DFT results

## GdScGe (I4/mmm), (100) surface, 8.4 Å film
HSE06 results
magnetization M: 2.67 μB/atom

## Cu8Ge (I4/mmm, No. 139)
MACE-MPA-0 (machine-learned potential) results
formation enthalpy: 0.00 eV/atom

## ordered MoS0.5Se1.25Te0.25 (Pm, No. 6), Nb_Mo center (next to 2 S, 3 Se and 1 Te), sublattice concentration 1/16
r2SCAN+D3(BJ) results
a-axis length: 5.728 Å
b-axis length: 3.311 Å
lattice parameter c: 12.96 Å
doped-site bond distance d_avg, averaged over the 6 nearest neighbours: 2.559 Å
relative change in mean atomic volume: 0.025 %

## Ge2PtSe2Te2 (C2/m, No. 12), 2D sheet, 3 monolayers
r2SCAN+D3(BJ) results
calculated minimum direct energy gap: 0.429 eV

## Cs2NiPt2Se4 (Fmmm, No. 69)
PBEsol+U results
hole eff. mass (directional harmonic avg.): 0.932 mₑ

## Al5As6In (C2, No. 5), neutral As_i center, 48 atoms/cell
HISS results
calculated energy gap between occupied and unoccupied states: 0.836 eV
total magnetic moment per cell: 1 μB
max. atomic spin moment ms: 0.192 μB

## ordered ZrIBr0.25Cl0.75 (P1, No. 1)
rVV10 results
hole eff. mass (directional harmonic avg.): 1.068 mₑ
Hill-averaged shear modulus GH: 14.38 GPa
VRH-averaged elastic modulus E: 36.56 GPa
maximum phonon frequency at Γ (simulation cell): 293.3 cm^-1
energy of mixing ΔE_mix (reference states: ZrICl and ZrIBr, both in space group Cm): 0.851 meV/atom
VRH Poisson's ratio: 0.271

## TaCoTe5 (Cmcm), sheet, 2 layers
r2SCAN+rVV10 results
mean NN distance: 2.605 Å
vertical distance between the top and bottom atoms: 11.20 Å
average interlayer spacing: 6.584 Å